compound; symmetry; experimental value; functional; formation energy from the elements [eV per atom]
Sr₄NbVO₈; No. 65; -; r²SCAN+U; -3.15
CaIr2Al3; Cmcm; -; r²SCAN; -0.82
Ni2RuPdAl4; R-3m; -; r²SCAN; -0.73
CsLiCoI₄; No. 11; -; r²SCAN+U+rVV10; -1.02
Ni₄Pd₄Cu₅; No. 87; -; r²SCAN; -0.02
BaLa₂FeS₅; No. 140; -; r²SCAN; -2.09
Rb₂US₃; No. 12; -; r²SCAN+rVV10; -1.70
CsPaOsO₆; No. 74; -; r²SCAN; -2.34
Ba₂MgSe₃; No. 62; -; r²SCAN+rVV10; -2.10
Zr₃Co; No. 121; -; r²SCAN; -0.09
SnS; No. 160; SnS (Pnma): formation enthalpy = -100 kJ/mol (298 K); r²SCAN+rVV10; -0.43
ScZr₃Zn₈; No. 160; -; r²SCAN; -0.37
Y₄Te₂SeS₄; No. 12; -; r²SCAN+rVV10; -2.06
Sr2LaSi4; Immm; -; r²SCAN; -0.59
ordered Ta₀.₅Nb₁.₅S₃; No. 182; -; r²SCAN; -1.28
Y₃NiHg₂In₃; No. 189; -; r²SCAN; -0.61
Ba₂Au₂Al; No. 12; -; r²SCAN; -0.67
Pt₃AuBi₈; No. 148; -; r²SCAN+rVV10; -0.20
IrAl₆Ge₂; No. 189; -; r²SCAN; -0.27
Ba3Pt8Cu; R3m; -; r²SCAN; -0.61
ordered Rb₀.₅Na₀.₅In₂; No. 191; -; r²SCAN; -0.25
Sr2BeP2; Cmc21; -; r²SCAN; -1.06
YbRu₂O₆; No. 162; -; r²SCAN; -1.78
Np₂TcIr₃P₄; No. 115; -; r²SCAN; -1.04
Ca₃HfTa₃N₈; No. 166; -; r²SCAN; -1.47
W₂NCl₉; No. 14; -; r²SCAN+rVV10; -1.07
Dy₃S₂Cl₅; No. 62; -; r²SCAN; -2.56
Co₈IrS₈; No. 225; -; r²SCAN; -0.45
Rb₂KEuCl₆; No. 166; -; r²SCAN+rVV10; -2.30
LaCuSe₂; No. 14; -; r²SCAN+rVV10; -1.50
Sc₂TiSe₄; No. 12; -; r²SCAN; -1.75
HoWB₄; No. 55; -; r²SCAN; -0.66